First-principles data

- rhombohedral indium gallium zinc oxide [R3m, rhombohedral], substitutional Ce impurity at the In site: hybrid DFT (HSE06) distance from the Ce atom to its nearest neighbour, O (charge +1) 2.24 Å, displacement of the Ce atom from the lattice site (charge +1) 0.09 Å, distance from the Ce atom to its nearest neighbour, O (charge 0) 2.35 Å, displacement of the Ce atom from the lattice site (charge 0) 0.04 Å